an extra Rh atom in amorphous ZrSiO4, charge +1, mean over cells
functional: r2SCAN meta-GGA
remark: a learned potential made the glass
Bader charge of Rh at the transition state of migration: 0.59 e
saddle-point net spin moment for migration: 0.0 μ_B
first-neighbor distance of Rh at the saddle point for migration: 2.00 angstrom
strain energy of the amorphous host at the migration saddle point: 1.69 eV

near-interface Ga dangling bond backed by three N, SiO2 on the polar faces of GaN, 0.7 Å into the GaN from interface 1, the Ga face, (0001), of GaN against SiO2, total charge 0, reaction: Ga• + H2S → Ga-SH + H
functional: HISS
remark: one path at one site in one model; the dangling bond's spin starts on another atom; a route with other bond changes is lower; the released atom ends up bonded, not free; not checked against measurements
forward energy barrier: 1.76 eV
backward barrier: 1.11 eV

free-standing (111) slab of polar orthorhombic (Pca21) HfO2 with 6 cation layers, polar axis c, with 1 × (OH⁻ added on the positive face and H⁺ added on the negative face), doped with 2 N for O and 1 O vacancy per 45 Å² cell, dopants in the middle layers
functional: one-shot HSE06 on r2SCAN+rVV10 orbitals and geometries
remark: not checked against measurements; the doped film is only metastable; sensitive to the arrangement of H; the k-mesh can miss a band edge
IE (positive polar face): 7.28 eV
ionisation potential at the negatively polarised face: 6.62 eV
EA (positive polar face): 1.90 eV
χ (P⁻ surface): 1.24 eV
computed band gap (counting any surface states): 5.38 eV

Si0.5Ge0.5(100)-2×1 with 1 ML of Cl (one on every dimer atom), surface Cl atom (bonded to Ge, and to Ga of the adsorbate; 0.2 Å above the adsorbate-free surface's top heavy atom) beside reacted GaMe3 (split into C2H6ClGa (with Cl from the slab, on Cl) and CH3 (on Ge)), surface coverage 0.82 nm⁻²
functional: r2SCAN on r2SCAN+rVV10 geometries
remark: one random arrangement of the alloy; other products may be lower
ground-state Bader charge of Cl: -0.56 e
Bader charge on core-ionised Cl, counting the hole's positive charge: 0.04 e

protonolysis reaction SiCl(CH3)3(g) + PH3(g) → CH3Si(CH3)2PH2(g) + HCl(g)
functional: ωB97M-V//ωB97X-D3(BJ)
enthalpy change of the reaction at 298 K: 95.5 kJ mol⁻¹
Gibbs free energy of reaction at 100 °C and 1 bar: 93.6 kJ mol⁻¹
Gibbs free energy of reaction at 200 °C and 1 bar: 92.9 kJ mol⁻¹
Gibbs free energy of reaction at 300 °C and 1 bar: 92.1 kJ mol⁻¹
Gibbs free energy of reaction at 400 °C and 1 bar: 91.1 kJ mol⁻¹

HfS2 (P-3m1) with P on 2.08% of the S sites (6.2×10²⁰ cm⁻³), layered bulk crystal, periodic neutral dopants, pristine r2SCAN+rVV10 cell, no SOC
functional: r2SCAN on r2SCAN+rVV10 geometries
remark: not checked against measurements; the valence band edge is ill-defined
computed mean energy of the minority-spin P p level in the gap above the valence band edge: 0.50 eV
computed bottom of the minority-spin phosphorus p level in the gap above the valence band edge: 0.43 eV
computed E_top(P p, minority spin, in gap) − E_VBM: 0.56 eV
percent occupancy of the minority-spin P p level in the forbidden gap: 0.0 %
on-site P contribution to the minority-channel P p state in the forbidden gap: 33 %

acid hydrolysis of the Si–N bond in the silicon nitride cluster model SiF3-NHSiH3 by H3O⁺ in aqueous solution, +1 explicit H2O, [etchant] = 1 M, associative route
functional: ωB97M-V/SMD//B3LYP-D4
remark: this method missed its lab check; with so few waters the barrier may be far off; ωB97M-V's Si-N barriers are far below those from measured etch rates
Gibbs energy of activation at 25 °C taken as the largest increase from the reactants or any preceding minimum: 54.7 kJ mol⁻¹
log10 of the Eyring rate constant per bond (s⁻¹) at 25 °C and 1 M etchant: 3.2
base-10 logarithm of the second-order rate constant per bond in L/(mol·s) from the Eyring equation at 25 °C and infinite dilution: 3.2

amorphous ternary oxide containing indium and gallium in a mole ratio of 1 to 1, O atom (bonded to 1 In and 2 Ga; 3.97 Å from the defect) at interstitial H (charge -1; as H on metal; nearest metals In at 1.8 Å, In at 2.2 Å, In at 2.5 Å, Ga at 3.0 Å and Ga at 3.2 Å)
functional: r2SCAN meta-GGA
remark: not checked against measurements; a learned potential made the glass; usually not the lowest form at this charge; without the cell's charged background, about 0.2 eV higher per unit of positive charge; with the core hole its sign may differ
initial-state ΔBE(O 1s) vs. the O mean in the defect-free film: -0.40 eV
change in the atom's initial-state O 1s binding energy on introducing the defect: -0.07 eV

initially bare W(100), after adsorbing 10.0 F per nm², 0.80 nm² cell
functional: r2SCAN+rVV10
remark: from a provisional projection; r2SCAN+rVV10's magnetism here may be an artefact
average ICOHP of the F-W bonds for added F coordinated to 1 W: -6.57 eV
mean F-W bond order (ICOBI) for added F bonded to 1 W: 0.75

an O vacancy with 2 N in place of 2 O beside it near the interface of orthorhombic Hf0.5Zr0.5O2(100) on amorphous SiO2, 0.7 Å into the orthorhombic Hf0.5Zr0.5O2 from interface 1
functional: HSE06 hybrid DFT
remark: one site in one model; involves a charge at which two N have bonded as N2 or its anion; the defect moves or rebonds away from this site
spin-only total magnetic moment of the supercell, charge state +2: 0.00 μ_B

amorphous Na2Si2O5, one He atom, at one cell's lowest site, centred 2.87 Å from the nearest atom of the undisturbed glass, closest contact He to Na 2.87 Å, at rest
functional: r2SCAN+rVV10
remark: a learned potential made the glass
Bader effective charge of helium: -0.01 e
maximum host-atom displacement: 0.03 angstrom
distortion energy of the glass matrix: 0.00 eV

amorphous In-Ga oxide (In:Ga = 1:5), O atom (bonded to 3 Ga at 1.87 to 1.94 Å), defect-free, quenched sample 5
functional: r2SCAN meta-GGA
remark: such values missed their lab check; a learned potential made the glass
¹⁷O quadrupole coupling C_Q (eQV_zz/h): 6.69 MHz
asymmetry η_Q of the quadrupole coupling tensor: 0.25

wurtzite CdSe (space group P63mc), Bi on Se's site, with the pure elements as reservoirs
functional: r2SCAN+rVV10 with HSE06 band edges
remark: not checked against measurements
defect formation energy E^f for a mid-gap Fermi level: 2.91 eV
lowest-formation-energy charge state at midgap: 0.00 e

AlCl3 adsorbed on the CH2CHCH2-precovered (3.3 nm⁻²), Al/Co-terminated CoAl(110) surface, lateral cell area: 0.91 nm²
functional: rev-vdW-DF2
remark: this method missed its lab check on clean surfaces
adsorption energy ΔE_ads (exothermic negative): -2.32 eV

solid Ga(CNtBu)(tBu)3, molecular crystal, space group P21/c, 8 formula units per primitive cell
functional: rev-vdW-DF2
remark: this method missed its lab check on differences between like compounds; this functional's sublimation energies depend on the pseudopotentials
ΔE_sub (static, no vibrations): 115.5 kJ mol⁻¹
sublimation enthalpy at 298 K, estimated as the static lattice energy magnitude minus 2RT: 110.6 kJ mol⁻¹
E_coh (relative to isolated molecules at the in-crystal geometry): 117.8 kJ mol⁻¹
energy of the gas-phase optimised molecule relative to the isolated molecule in its crystal conformation: -2.3 kJ mol⁻¹

aqueous conversion of [Mg(C3H2O4)(OH)(H2O)3]⁻ (octahedral, singlet, ligand bound by 2 carboxyl O) to [Mg(C3H2O4)(OH)(H2O)4]⁻ (octahedral, singlet, ligand bound by 1 carboxyl O), balanced by liquid water; ligand, in any protonation state: malonate
functional: r2SCAN-D4/SMD//B3LYP-D4 with no outer waters
remark: not checked against measurements
standard Gibbs free energy change at 25 °C: 11.2 kJ mol⁻¹

wurtzite GaN (space group P63mc), Fe on Ga's site next to interstitial H, in its lowest form at each charge
functional: HSE06 hybrid DFT
remark: not checked against measurements
Fermi level above E_V at which the stable charge state changes between +1 and 0, for a hydrostatic volume change of -1.5%: 1.405 eV
Fermi level above E_V at which the stable charge state changes between +1 and 0, for a hydrostatic volume change of +1.5%: 1.386 eV
thermodynamic transition level ε(+1/0) relative to the valence band maximum under -2% biaxial strain in the (001) plane: 1.347 eV
thermodynamic transition level ε(+1/0) relative to the valence band maximum under +2% biaxial strain in the (001) plane: 1.238 eV
ε(+1/0) − E_VBM for the lowest-energy orientation under [100] uniaxial stress at -1% strain: 1.331 eV
ε(+1/0) − E_VBM for the lowest-energy orientation under [100] uniaxial stress at +1% strain: 1.346 eV

wurtzite Al0.67Sc0.33N with Mg on 2.08% of the cation sites and Si on 2.08% of the cation sites, stress-free, one quasi-random Al30Sc16SiMgN48 cell, single domain
functional: r2SCAN meta-GGA
remark: not checked against measurements
elastic constant C11: 309 GPa
elastic constant C12: 145 GPa
elastic constant C13: 130 GPa
elastic constant C33: 212 GPa
elastic constant C44: 101 GPa

surface reaction CpHf(N(CH3)2)2(ads) → Hf(N(CH3)2)2(ads) + Cp(ads) on Hf/N-terminated HfN(100)
functional: harmonic transition-state theory on r2SCAN+rVV10//rev-vdW-DF2
remark: the same calculation in rev-vdW-DF2 missed its lab check on barriers; the barrier may be too low, as DFT didn't follow the whole path; a much lower path may exist; DFT didn't follow the whole path
log10 of the forward rate coefficient in s⁻¹ at 200 °C: 1.5
log10 of the forward rate coefficient in s⁻¹ at 300 °C: 3.6
log10 of the forward rate coefficient in s⁻¹ at 400 °C: 5.0
log10 k_b (s⁻¹ per site, unit coverages) at 300 °C: 1.9

amorphous ternary oxide containing indium and gallium in a mole ratio of 2 to 1, Ga atom (bonded to 4 O; 3.71 Å from the defect) at interstitial H (charge -1; as H on metal; nearest metals Ga at 1.6 Å, In at 2.3 Å, In at 2.9 Å, In at 3.5 Å and In at 3.6 Å)
functional: LAK on r2SCAN geometries
remark: such values missed their lab check; a learned potential made the glass; usually not the lowest form at this charge; includes a lasting rearrangement of the glass
nuclear quadrupole coupling constant C_Q of ⁷¹Ga: 22.0 MHz

single Zn adatom at a close-packed step of Mo(110)
functional: transition-state theory on PBEsol with r2SCAN+rVV10's prefactor
remark: the same calculation in r2SCAN+rVV10 missed its lab check on barriers
k_hop,down per path (T = 25 °C): 12000 s⁻¹
k_hop,down per path (T = 100 °C): 570000 s⁻¹
k_hop,down per path (T = 250 °C): 4.7e+07 s⁻¹
k_hop,down per path (T = 400 °C): 5.4e+08 s⁻¹

amorphous mixed oxide of indium, gallium and zinc in the atomic proportions 5:1:6, O atom (neighbours Ga at 1.88 Å (which has 4 O), Ga at 1.88 Å (4 O), In at 2.37 Å (5 O), In at 2.48 Å (6 O); 2.46 Å from the defect) at interstitial H (charge -1; as H on metal; nearest metals In at 1.8 Å, Ga at 2.2 Å, Zn at 2.6 Å, Zn at 2.7 Å and Ga at 2.9 Å)
functional: HSE06 on r2SCAN geometries
remark: such values missed their lab check; a learned potential made the glass; usually not the lowest form at this charge
¹⁷O quadrupole coupling C_Q (eQV_zz/h): -3.43 MHz
asymmetry η_Q of the quadrupole coupling tensor: 0.83

wurtzite AlN (space group P63mc), Sc on Al's site next to interstitial N, charge 0, spin 1/2, about Cs symmetry
functional: DD-PBE0 on HSE06 geometries
combined contribution of all aluminum atoms to the net spin magnetisation: 0.09 electrons
combined contribution of all nitrogen atoms to the net spin magnetisation: 0.93 electrons
combined contribution of all scandium atoms to the net spin magnetisation: -0.01 electrons

amorphous ternary oxide containing gallium and zinc in a mole ratio of 1 to 1, O atom (of a hydroxyl; neighbours Ga at 1.95 Å (which has 3 O), Zn at 2.05 Å (4 O); H at 0.970 Å; 0.97 Å from the defect) at interstitial H (charge -1; as a hydroxyl; nearest metals Ga at 2.5 Å, Zn at 2.6 Å, Zn at 2.7 Å, Ga at 2.7 Å and Ga at 3.6 Å)
functional: HSE06 on r2SCAN geometries
remark: such values missed their lab check; a learned potential made the glass; metals trap two of the electrons; includes a lasting rearrangement of the glass
¹⁷O quadrupole coupling C_Q (eQV_zz/h): -7.12 MHz
asymmetry η_Q of the quadrupole coupling tensor: 0.73

Gd-doped, O-deficient tetragonal Hf0.5Zr0.5O2 (P42/nmc) with Gd on 12.5% of cation sites and compensating vacancies on 3.12% of O sites, in-plane lattice fixed to the polar phase's (111) plane at -2% biaxial strain, most stable orientation of this phase, one Hf14Zr14Gd4O62 special quasirandom structure
functional: r2SCAN+rVV10
remark: this method missed its lab check; the tetragonal cell is distorted, and is tetragonal only on average; nearer to cubic than to tetragonal
energy relative to the polar orthorhombic Pca2_1 film: -38.9 meV per formula unit

θ-TaN(0001), with a full layer of NH in the places of the next N, N atom (in C6H18HfN3; bonded to 2 C and Hf; accepting an H bond from N; one of 3 alike) of the adsorbed product of the step N-H* + Hf(NMe2)4 → N-Hf(NMe2)3* + HNMe2, surface coverage 1.12 nm⁻²
functional: RPBE ΔSCF on r2SCAN+rVV10 geometries
remark: its lab check passed, but had no case like this; an idealized termination; the program warned about the relaxation's electronic state; the slab is probably too thin, so it may be 0.4 eV off; the product may have lower forms
binding energy of the N 1s photoemission line (zero at the Fermi level, calibrated using one measured line): 397.54 eV
N 1s core-level shift with respect to the substrate line: -0.48 eV

interstitial O near the interface of Al2O3 on GaN(0001), 3.8 Å into the amorphous Al2O3 from interface 1, the Ga face, (0001), of GaN against Al2O3, bonded to 2 Al + 1 O at charge 0, bonded to 3 Al at charge -2
functional: TASK
remark: one site in one model; a metastable level in HSE06; the same calculation in HSE06 missed its lab check
E_t − E_v (0/-1), GaN: 0.58 eV
E_t − E_v (-1/-2), GaN: 0.10 eV

Ta at the coincidence interface of Ir(111) with β-Si3N4(0001), one solute atom per 1.60 nm², matched at 25:3 surface cells, rotated by 30°, Si3N4 strained by 3.2% and 3.2%
functional: r2SCAN meta-GGA
remark: not checked against measurements; an idealized interface, with no sites tried inside the Si3N4
E_seg,min (from a bulk Ir substitutional site, negative if bound): -0.83 eV

alpha-cristobalite SiO2 (101) surface, single silanol coverage 4.9 /nm², reaction O-Mn(iPr-amd)* + H2O + H2O → O-Mn(OH)* + HiPr-amd + H2O (co-reactant's ligand exchange; following O-H* + Mn(iPr-amd)2 → O-Mn(iPr-amd)* + HiPr-amd; the grafted Mn is bonded to one O and one OH of the surface; iPr-amd = N,N'-diisopropylacetamidinato), lateral cell area of 1.63 nm²
functional: transition-state theory on HSE06-D3(BJ)//r2SCAN+rVV10
remark: r2SCAN+rVV10 missed its lab check on barriers; a barrierless path may exist; a lower path may exist; the products lie above the transition state
common logarithm of the rate constant in s⁻¹ for the adsorbed reactant to cross the barrier at 100 °C: 7.0
common logarithm of the rate constant in s⁻¹ for the adsorbed reactant to cross the barrier at 200 °C: 8.0
common logarithm of the rate constant in s⁻¹ for the adsorbed reactant to cross the barrier at 300 °C: 8.6
common logarithm of the rate constant in s⁻¹ for the adsorbed reactant to cross the barrier at 400 °C: 9.0

m-HfO2(001) on a-SiO2, Hf atom (bonded to 6 O at 1.90 to 2.24 Å and 1 H at 1.94 Å; bonded to the added H; 1.6 Å into the monoclinic HfO2 from the interface) at interstitial H (charge -1; 0.4 Å into the monoclinic HfO2 from the interface) in a stack
functional: PBEsol ΔSCF on HSE06 geometries
remark: atoms' shifts narrowly missed their lab check; one small model of the interface; the frozen core made Hf's shifts 21% too large in test molecules
E_B(Hf 4f, with defect) − E_B(Hf 4f, same atom without defect): -0.73 eV
initial-state component of the Hf 4f CLS vs. the same atom in the defect-free cell: -0.60 eV
final-state contribution to the Hf 4f core-level shift relative to the same atom without the defect: -0.13 eV

AlH(CH3)2 on NiAl(110) with mixed Al/Ni termination and an iPr-dad precoverage of 1.2 per nm², 1.64 nm² cell, iPr-dad: 1,4-diisopropyl-1,4-diazabutadiene
functional: optB88-vdW//rev-vdW-DF2
remark: the same calculation in rev-vdW-DF2 missed its lab check on clean surfaces; the clean surface's cell may differ in width
change in adsorption energy relative to the clean surface (positive = weaker binding): -0.16 eV

Ta (tantalum) (space group #229), Li interstitial
functional: r2SCAN meta-GGA
remark: not checked against measurements
dissolution energy of Li, referenced to bulk Li: 3.98 eV